Computed values

hybrid DFT (HSE06) run on Cu8Sn3WSe4S8 (Cm) finished: theoretical VBM–CBM gap = 0.6 eV
G0W0 with spin-orbit coupling run on ScTaO4 (Cmmm) finished: theoretical VBM–CBM gap = 4.6 eV